Simulation summary

Q: What does ωB97M-V//ωB97X-D3(BJ) give for the TeO⁻ + Cl dissociation channel of electron attachment to an isolated TeOCl molecule (remark: not checked against measurements)?
A: The thermodynamic threshold energy at 0 K is 0.81 eV.

Q: What does r²SCAN-D4//ωB97X-D3(BJ) give for the electron-impact fragmentation of LuF3 gas into the cation LuF2⁺ and the atomic anion F⁻ (remark: not checked against measurements)?
A: The thermodynamic threshold energy at 0 K is 10.14 eV.

Task: estimate the ωB97M-V//ωB97X-D3(BJ) result for the gas-phase reaction e + RuO2F → RuOF + O⁺ + 2e (remark: not checked against measurements; a ground state's spin is unsure).
Answer: thermodynamic threshold energy at 0 K 18.08 eV

Q: What does B2GP-PLYP-D3(BJ)//ωB97X-D3(BJ) give for the V(OH)3 + O⁻ channel of DEA to gaseous VO(OH)3 (remark: not checked against measurements)?
A: The thermodynamic threshold energy at 0 K is 5.41 eV.

Task: estimate the B2GP-PLYP-D3(BJ)//ωB97X-D3(BJ) result for the gas-phase dissociative electron attachment e⁻ + Sn(O)Me2 → Sn(O)Me⁻ + CH3 (remark: not checked against measurements).
Answer: thermodynamic threshold energy at 0 K 0.00 eV

Task: estimate the CCSD(T)//ωB97X-D3(BJ) result for the gas-phase dissociative electron attachment e⁻ + TeH(tBu) → TeH + tBu⁻ (remark: not checked against measurements).
Answer: thermodynamic threshold energy at 0 K 2.05 eV

Q: What does B2GP-PLYP-D3(BJ)//ωB97X-D3(BJ) give for Cl⁻ formation via the gas-phase ion-pair process TaCl + e → Cl⁻ + Ta⁺ + e (remark: not checked against measurements; includes a large, rough spin-orbit shift; a ground state's spin is unsure; spin-contaminated; an atom's spin-orbit lowering may be too small)?
A: The thermodynamic threshold energy at 0 K is 8.37 eV.

Q: What does ωB97M-V//ωB97X-D3(BJ) give for the gas-phase ion-pair process e⁻ + C2H3Cl → CHCl⁺ + CH2⁻ + e⁻ (parent molecule: chloroethylene) (remark: not checked against measurements)?
A: The thermodynamic threshold energy at 0 K is 15.51 eV.

Q: What does ωB97M-V//ωB97X-D3(BJ) give for the gas-phase dissociative ionization e⁻ + GaH(PH3) → GaH + PH3⁺ + 2 e⁻ (remark: not checked against measurements)?
A: The thermodynamic threshold energy at 0 K is 10.03 eV.

Q: What does PBE0-D3(BJ)//ωB97X-D3(BJ) give for the gas-phase reaction e + PH2(NH2) → NH2⁺ + PH2 + 2e (remark: not checked against measurements)?
A: The thermodynamic threshold energy at 0 K is 14.22 eV.

Task: estimate the ωB97M-V//ωB97X-D3(BJ) result for the C6F5 + H⁻ channel of DEA to gaseous C6HF5 (parent molecule: pentafluorobenzene) (remark: not checked against measurements).
Answer: thermodynamic threshold energy at 0 K 4.34 eV

Q: What does r²SCAN-D4//ωB97X-D3(BJ) give for the gas-phase dissociative ionization e⁻ + Fe(CO)3 → Fe(CO)2⁺ + CO + 2 e⁻ (remark: not checked against measurements)?
A: The thermodynamic threshold energy at 0 K is 8.82 eV.

Task: estimate the r²SCAN-D4//ωB97X-D3(BJ) result for the gas-phase ion-pair formation e⁻ + CHClI → CHCl⁺ + I⁻ + e⁻ (remark: not checked against measurements).
Answer: thermodynamic threshold energy at 0 K 8.60 eV

Task: estimate the PBE0-D3(BJ)//ωB97X-D3(BJ) result for the gas-phase ion-pair formation e⁻ + SiCl3(OtBu) → SiCl3⁻ + OtBu⁺ (rearranged) + e⁻ (remark: not checked against measurements).
Answer: thermodynamic threshold energy at 0 K 7.93 eV

Q: What does r²SCAN-D4//ωB97X-D3(BJ) give for the gas-phase dissociative electron attachment e⁻ + AlH2(SiH3) → AlH2 + SiH3⁻ (remark: not checked against measurements)?
A: The thermodynamic threshold energy at 0 K is 1.47 eV.

Q: What does PBE0-D3(BJ)//ωB97X-D3(BJ) give for the gas-phase ion-pair formation e⁻ + MoO2Cl(NMe2) → MoOCl(NMe2)⁺ + O⁻ + e⁻ (remark: not checked against measurements)?
A: The thermodynamic threshold energy at 0 K is 12.36 eV.

Q: What does B2GP-PLYP-D3(BJ)//ωB97X-D3(BJ) give for the TaFCl3 + F⁻ channel of DEA to gaseous TaF2Cl3 (remark: not checked against measurements)?
A: The thermodynamic threshold energy at 0 K is 2.27 eV.

Q: What does CCSD(T)//ωB97X-D3(BJ) give for the gas-phase ion-pair formation e⁻ + RuF(CO) → RuF⁻ + CO⁺ + e⁻ (remark: not checked against measurements)?
A: The thermodynamic threshold energy at 0 K is 14.49 eV.

Q: What does CCSD(T)//ωB97X-D3(BJ) give for the gas-phase dissociative electron attachment e⁻ + SiCl2(OEt) → SiCl(OEt) + Cl⁻ (remark: not checked against measurements)?
A: The thermodynamic threshold energy at 0 K is -0.90 eV.

Q: What does ωB97M-V//ωB97X-D3(BJ) give for the gas-phase reaction e + TiHF2 → TiF2 + H⁺ + 2e (remark: not checked against measurements)?
A: The thermodynamic threshold energy at 0 K is 16.24 eV.

Q: What does ωB97M-V//ωB97X-D3(BJ) give for the electron-impact fragmentation of RuOBr2 gas into the cation RuOBr⁺ and the atomic anion Br⁻ (remark: not checked against measurements; a ground state's spin is unsure)?
A: The thermodynamic threshold energy at 0 K is 8.62 eV.

Q: What does ωB97M-V//ωB97X-D3(BJ) give for dissociative electron attachment to gas-phase Zn(SiCl3)Cl producing ZnCl⁻ and SiCl3 (remark: not checked against measurements)?
A: The thermodynamic threshold energy at 0 K is 0.95 eV.

Q: What does CCSD(T)//ωB97X-D3(BJ) give for the electron-impact fragmentation of SiHFI2 gas into the cation SiHI2⁺ and the atomic anion F⁻ (remark: not checked against measurements)?
A: The thermodynamic threshold energy at 0 K is 10.33 eV.

Q: What does CCSD(T)//ωB97X-D3(BJ) give for the gas-phase reaction e + IrH2 → IrH + H⁺ + 2e (remark: not checked against measurements)?
A: The thermodynamic threshold energy at 0 K is 16.70 eV.